an extra Fe atom in amorphous InGaZnO4 (Fermi level at mid-gap) was studied in r²SCAN (remark: not checked against measurements; a learned potential made the glass), where its preferred charge state equals 3 e. Within PBEsol on r²SCAN geometries, interstitial Sc in amorphous La2O3 (E_F = E_g/2 above the VBM) (remark: not checked against measurements; a learned potential made the glass; this method may prefer other sites) is found to have a preferred charge state of 3 e. Interstitial Cu at the Al core of the 60° perfect dislocation in AlAs (F-43m) (Burgers vector 1/2⟨110⟩, line along ⟨110⟩, glide plane (111), core structure: glide set, with a 5/7 ring and a single period, one defect per 16.1 Å of line) was studied in HSE06 on r²SCAN geometries (remark: not checked against measurements), where its lowest-formation-energy charge state in the dislocation core, E_F at midgap equals -1 e and its lowest-formation-energy charge state in the bulk crystal, E_F at midgap equals 1 e. interstitial Mg in amorphous HfO2 (E_F = E_g/2 above the VBM) was studied in DD-PBE0 on r²SCAN geometries (remark: not checked against measurements; a learned potential made the glass), where its preferred charge state equals 2 e. Within HSE06 on r²SCAN geometries, Si-site Ta impurity at the Lomer edge dislocation with C core in SiC (F-43m) (Burgers vector 1/2⟨110⟩, line along ⟨110⟩, glide plane (001), core structure: 5/7 ring, one defect per 12.3 Å of line) (remark: not checked against measurements; the crystal between the cell's cores is strongly sheared) is found to have a lowest-formation-energy charge state in the dislocation core, E_F at midgap of 1 e, a lowest-formation-energy charge state in the bulk crystal, E_F at midgap of 1 e and a +1/0 charge-state transition energy at the dislocation core, referenced to the bulk valence band edge of 1.91 eV. Within HSE06 on r²SCAN geometries, B_Ga substitutional defect at a 30° Shockley partial with Sb core in GaSb (F-43m) (Burgers vector 1/6⟨112⟩, line along ⟨110⟩, glide plane (111), core structure: glide set, with its core atoms paired along the line, one defect per 17.3 Å of line) (remark: not checked against measurements; an electronic state is unsure) is found to have a lowest-formation-energy charge state in the dislocation core, E_F at midgap of 0.00 e and a lowest-formation-energy charge state in the bulk crystal, E_F at midgap of 0.00 e. Within PBEsol on r²SCAN geometries, interstitial Ru in amorphous WO3 (E_F = E_g/2 above the VBM) (remark: not checked against measurements; a learned potential made the glass) is found to have a preferred charge state of 4 e. interstitial Mo in amorphous MgSiO3 (E_F = E_g/2 above the VBM) was studied in HSE06 on r²SCAN geometries (remark: not checked against measurements; a learned potential made the glass; a higher charge may be more stable), where its preferred charge state equals 3 e. Within HSE06 on r²SCAN geometries, Cu on Ga's site at the Ga core of the 30° Shockley partial in GaP (F-43m) (Burgers vector 1/6⟨112⟩, line along ⟨110⟩, glide plane (111), core structure: glide set, with its core atoms paired along the line, one defect per 15.4 Å of line) (remark: not checked against measurements) is found to have a lowest-formation-energy charge state in the dislocation core, E_F at midgap of 0.00 e, a lowest-formation-energy charge state in the bulk crystal, E_F at midgap of -2 e, a 0/-2 charge-state transition energy at the dislocation core, referenced to the bulk valence band edge of 1.64 eV, a 0/-1 charge-state transition energy in the bulk crystal, away from the dislocation, referenced to the bulk valence band edge of 0.22 eV and a -1/-2 charge-state transition energy in the bulk crystal, away from the dislocation, referenced to the bulk valence band edge of 0.80 eV. interstitial Ti in amorphous LaAlO3 (E_F = E_g/2 above the VBM) was studied in PBEsol on r²SCAN geometries (remark: not checked against measurements; a learned potential made the glass), where its preferred charge state equals 4 e. Sb on Ge's site at the 90° Shockley partial in Ge (Fd-3m) (Burgers vector 1/6⟨112⟩, line along ⟨110⟩, glide plane (111), core structure: glide set, with the single-period reconstruction, one defect per 16.1 Å of line) was studied in HSE06 on r²SCAN geometries (remark: not checked against measurements; an electronic state is unsure), where its lowest-formation-energy charge state in the dislocation core, E_F at midgap equals -1 e, its lowest-formation-energy charge state in the bulk crystal, E_F at midgap equals 1 e, its +1/0 charge-state transition energy at the dislocation core, referenced to the bulk valence band edge equals 0.28 eV and its 0/-1 charge-state transition energy at the dislocation core, referenced to the bulk valence band edge equals 0.35 eV. an extra Be atom in organosilicate glass (SiCOH) with two methyl groups to three Si (Fermi level at mid-gap) was studied in DD-PBE0 on r²SCAN geometries (remark: not checked against measurements; the glass is a bond-switching model; no lower charge was tried), where its preferred charge state equals 2 e. interstitial Ca in amorphous LaAlO3 (E_F = E_g/2 above the VBM) was studied in DD-PBE0 on r²SCAN geometries (remark: not checked against measurements; a learned potential made the glass), where its preferred charge state equals 2 e. Within r²SCAN, an extra W atom in hydrogenated amorphous silicon carbonitride (SiCN:H) with 39% H (Fermi level at mid-gap) (remark: not checked against measurements; the glass is a bond-switching model; no lower charge was tried) is found to have a preferred charge state of 0.00 e. Within HSE06 on r²SCAN geometries, interstitial Cu at the Ga core of the vacancy-type Frank partial dislocation in GaAs (F-43m) (1/3⟨111⟩ partial dislocation, line along ⟨110⟩, fault in the (111) plane, core configuration of lowest energy found, periodic images of the defect 16.0 Å apart along the line) (remark: not checked against measurements) is found to have a lowest-formation-energy charge state in the dislocation core, E_F at midgap of 1 e and a lowest-formation-energy charge state in the bulk crystal, E_F at midgap of 1 e. Within HSE06 on r²SCAN geometries, amorphous SiO2 (densified) containing one interstitial Mo atom (E_F = E_g/2 above the VBM) (remark: not checked against measurements; the glass is a bond-switching model) is found to have a preferred charge state of 1 e.